{"compound": "amorphous InGaZnO₄ with a low mass density of 5.24 g cm⁻³", "system": "In atom (with a share of the trapped electrons; neighbours O at 2.11, 2.15 and 2.17 Å; nearest metal Ga at 2.61 Å; 3.44 Å from the defect) at an O vacancy holding one H (charge -1; as H on metal; the missing O was bonded to 2 Ga and 1 Zn; nearest metals Ga at 1.7 Å, Ga at 1.8 Å, Zn at 3.1 Å, Zn at 3.3 Å and In at 3.4 Å)", "method": "r2SCAN", "remark": "such values missed their lab check, which had only other elements; a learned potential made the glass; metals trap two of the electrons, and in HSE06 such forms are almost never as stable as charge +1; the sign means little, as η is near 1", "nuclear quadrupole interaction constant C_Q(¹¹⁵In) [MHz]": 259, "η (EFG)": 0.86}